Computed values

Calculations on Sr2CaPd9 (R-3m) with r2SCAN yield an interband contribution to ε2 at 0.5 eV of 48, an interband contribution to ε2 at 0.75 eV of 36, an interband contribution to ε2 at 1 eV of 45, an interband contribution to ε2 at 1.25 eV of 35, an interband contribution to ε2 at 1.5 eV of 25 and an interband contribution to ε2 at 2 eV of 19.

With r2SCAN, we obtain for SrLaCu10 (Pmmm) an interband contribution to ε2 at 0.5 eV of 113, an interband contribution to ε2 at 0.75 eV of 59, an interband contribution to ε2 at 1 eV of 33, an interband contribution to ε2 at 1.25 eV of 20, an interband contribution to ε2 at 1.5 eV of 14 and an interband contribution to ε2 at 2 eV of 8.8.

With r2SCAN, we obtain for TaCoRuIr (Pmmm) an interband contribution to ε2 at 0.5 eV of 67, an interband contribution to ε2 at 0.75 eV of 51, an interband contribution to ε2 at 1 eV of 42, an interband contribution to ε2 at 1.25 eV of 33, an interband contribution to ε2 at 1.5 eV of 29 and an interband contribution to ε2 at 2 eV of 34.

With r2SCAN, we obtain for Sc3Zr3RuTe2 (P-62m) an interband contribution to ε2 at 0.5 eV of 59, an interband contribution to ε2 at 0.75 eV of 49, an interband contribution to ε2 at 1 eV of 47, an interband contribution to ε2 at 1.25 eV of 37, an interband contribution to ε2 at 1.5 eV of 29 and an interband contribution to ε2 at 2 eV of 19.

Calculations on BaCaPd10 (Pmmm) with r2SCAN yield an interband contribution to ε2 at 3 eV of 9.4 and an interband contribution to ε2 at 5 eV of 5.3.

Calculations on Mn2VAl (P4/mmm) with r2SCAN yield an interband contribution to ε2 at 0.5 eV of 12, an interband contribution to ε2 at 0.75 eV of 16, an interband contribution to ε2 at 1 eV of 25, an interband contribution to ε2 at 1.25 eV of 22, an interband contribution to ε2 at 1.5 eV of 20 and an interband contribution to ε2 at 2 eV of 16.

With r2SCAN+rVV10, we obtain for Sr2BiSb2 (Immm) an interband contribution to ε2 at 0.5 eV of 7.2, an interband contribution to ε2 at 0.75 eV of 5.0, an interband contribution to ε2 at 1 eV of 7.3, an interband contribution to ε2 at 1.25 eV of 8.7, an interband contribution to ε2 at 1.5 eV of 11 and an interband contribution to ε2 at 2 eV of 12.

With r2SCAN, we obtain for Mg2Au6Zn (P42/mnm) an interband contribution to ε2 at 3 eV of 5.6 and an interband contribution to ε2 at 5 eV of 4.5.